Computed values

Task: estimate the r2SCAN+rVV10 result for SbAs (P2/m).
Answer: net moment 0.00 μB/atom

Task: estimate the r2SCAN result for KSb (P2₁/c).
Answer: net moment 0.00 μB/atom

Task: estimate the r2SCAN result for NiAl₃O₈H₄ (P-1).
Answer: net moment 0.06 μB/atom

Q: What does r2SCAN+rVV10 give for Ti₂Se₅ (P-1)?
A: The net moment is 0.00 μB/atom.

Q: What does r2SCAN give for CaSiO3 (C2/c)?
A: The net moment is 0.00 μB/atom.

Q: What does r2SCAN+rVV10 give for MoAu₂S₄ (Pm)?
A: The net moment is 0.00 μB/atom.

Q: What does r2SCAN+rVV10 give for W₂SiO₆ (Cm)?
A: The net moment is 0.00 μB/atom.

Q: What does r2SCAN give for Sr2Sc2O5 (Imma)?
A: The net moment is 0.00 μB/atom.

Task: estimate the r2SCAN result for GaCoGe₂ (I4/mmm) (remark: the magnetic order is undecided).
Answer: net moment 0.00 μB/atom

Q: What does r2SCAN give for B4 MgO?
A: The net moment is 0.00 μB/atom.

Task: estimate the r2SCAN result for GaAuTi₂ (P4/mmm) (remark: the magnetic order is undecided).
Answer: net moment 0.48 μB/atom

Q: What does r2SCAN give for In2HfGeTe6 (P21/m)?
A: The net moment is 0.00 μB/atom.

Task: estimate the r2SCAN result for SnPb₂ZnSr₃ (Imm2).
Answer: net moment 0.00 μB/atom

Q: What does r2SCAN+rVV10 give for VOSe (P2₁/m) (remark: the magnetic order is undecided)?
A: The net moment is 0.00 μB/atom.

Q: What does r2SCAN give for Al₃MnCa₂ (C2)?
A: The net moment is 0.00 μB/atom.

Task: estimate the r2SCAN result for RuBiO₄ (P2/c).
Answer: net moment 0.00 μB/atom

Q: What does r2SCAN give for MgSb2O6 (P42/mnm)?
A: The net moment is 0.00 μB/atom.

Task: estimate the r2SCAN result for TiMo3N4 (P-3m1).
Answer: net moment 0.00 μB/atom

Q: What does r2SCAN give for SnZn₂Zr₂ (I4₁/amd)?
A: The net moment is 0.00 μB/atom.

Q: What does r2SCAN give for TcCu₂F₆ (P-31m)?
A: The net moment is 0.00 μB/atom.

Task: estimate the r2SCAN+U result for MgW3O8 (C2/m).
Answer: net moment 0.33 μB/atom

Q: What does HSE06+D3 give for Tl4In2Se5 (P31m)?
A: The net moment is 0.00 μB/atom.

Q: What does r2SCAN give for NiLa₂N₂ (I4/mmm)?
A: The net moment is 0.00 μB/atom.

Task: estimate the r2SCAN+rVV10 result for IrSF (R-3).
Answer: net moment 0.00 μB/atom